Simulation summary

Within DFT-r2SCAN, NiMn$_3$Mo$_2$N$_6$ (R$\bar{3}$m, no. 166) is found to have a compression modulus of 242 GPa.